## 4H-silicon carbide, Fe replacing Si (Fe_Si) (site 2 of 2), 1/16 substitution
r²SCAN results
substitutional energy: 3.81 eV

## K2NiF4-type dicalcium silicate, Au replacing Ca (Au_Ca), 1/10 substitution
GGA-PBEsol results
substitutional energy: 8.62 eV

## trigonal titanium diboride (TiB2) (space group P-3m1), Mn replacing Ti (Mn_Ti), 1/18 substitution
r²SCAN+rVV10 results
substitutional energy: 3.00 eV

## orthorhombic intermetallic Ba2Ga3Sn5 (space group C222), Pb replacing Sn (Pb_Sn) (site 1 of 4), 1/15 substitution
GGA-PBEsol results
substitutional energy: 0.29 eV

## rh-indium(III) oxide, Na replacing In (Na_In), 1/16 substitution
SevenNet-l3i5+D3(BJ) (machine-learned potential) results
substitutional energy: 3.11 eV

## Y2PtAg (space group P4/mmm), Fe substituting for Pt, 1 in 8
r²SCAN results
remark: doubtful
substitutional energy: 3.22 eV

## trigonal zirconium tungsten carbide ZrWC2 (space group P3), vanadium replacing Zr (6-fold site), 1/9 substitution
r²SCAN+SOC results
substitutional energy: 0.65 eV

## orthorhombic intermetallic AuAg2 (space group Fddd), Pd replacing Au (Pd_Au), 1/8 substitution
HSE results
substitutional energy: -0.23 eV

## trigonal HfZrAsP (space group P-3m1), Ta replacing Hf (Ta_Hf), 1/8 substitution
PET-OMAD-S (machine-learned potential) results
substitutional energy: 1.35 eV

## beta1-Cu3Al (space group Fm-3m), Cr replacing Cu (Cr_Cu) (next to 4 Al and 4 Cu), 1/24 substitution
AM05 results
remark: doubtful: it includes the strain energy of another functional's geometry
substitutional energy: 1.29 eV

## rhombohedral Al₄C₃, Bi replacing Al (site 1 of 2), 1 in 28
optB88-vdW results
remark: doubtful: it includes the strain energy of another functional's geometry
substitutional energy: 7.27 eV

## trigonal yttrium scandium copper oxide YScCu2O4 (space group P-3m1), Ag replacing Cu (Ag_Cu), 1/8 substitution
AM05 results
remark: doubtful: it includes the strain energy of another functional's geometry
substitutional energy: 0.47 eV

## Zr3GaN (space group Cmcm), H substituting for N, 1 in 6
HSE results
substitutional energy: 3.80 eV

## trigonal ordered Cd0.5Hg0.5Te (space group P3m1), Li replacing Hg (Li_Hg) (site 2 of 2), 1/8 substitution
HSE results
remark: doubtful: it includes the strain energy of another functional's geometry
substitutional energy: -0.48 eV

## tetragonal intermetallic Rh4NiZnIn2 (space group P4/mmm), Ag replacing Zn (Ag_Zn), 1/4 substitution
GGA-PBEsol results
substitutional energy: 1.33 eV

## monoclinic cadmium mercury telluride Cd4Hg3Te7 (space group C2), Zn replacing Cd (Zn_Cd) (site 3 of 4), 1/8 substitution
r²SCAN results
substitutional energy: 0.07 eV

## L12-ordered CoPt3, Sn replacing Co (Sn_Co), 1/8 substitution
r²SCAN+rVV10 results
substitutional energy: -0.64 eV

## fergusonite lutetium niobate, Se replacing O (Se_O) (3-fold site), 1/16 substitution
GGA-PBEsol results
substitutional energy: 5.45 eV

## monoclinic Ga3PAsSb (space group P2_1), Te replacing Sb (Te_Sb), 1/8 substitution
LDA results
remark: doubtful
substitutional energy: 0.18 eV

## orthorhombic Cs4Au2AsBi (space group Amm2), Ge replacing Bi (Ge_Bi), 1/4 substitution
r²SCAN results
substitutional energy: 1.11 eV

## chalcopyrite ZnGeP2 (space group I-42d), Au substituting for Ge, 1 in 8
GGA-PBEsol results
remark: doubtful
substitutional energy: 1.71 eV

## tetragonal intermetallic Pd5Au2Cu (space group I4/mmm), Pt replacing Pd (Pt_Pd) (next to 4 Au and 8 Pd), 1/20 substitution
r²SCAN results
substitutional energy: 0.05 eV

## rhombohedral zirconium niobium carbide Zr6NbC7 (space group R-3m), Mn replacing Zr (Mn_Zr) (site 1 of 3), 1/18 substitution
r²SCAN results
substitutional energy: 3.65 eV

## pyrite-type PbO2 (space group Pa-3), Rh substituting for Pb, 1 in 8
LDA results
remark: doubtful: it includes the strain energy of another functional's geometry
substitutional energy: 0.99 eV